According to DFT-PBEsol, copper impurity diffusion along the Σ7 [-111](321) STGB of FCC gold (remark: the same calculation in r2SCAN missed its lab check) has an activation energy for migration of the Cu–vacancy pair on Au sites along [-111] of 0.52 eV and an activation energy for migration of the Cu–vacancy pair on Au sites along [1-45] of 0.59 eV.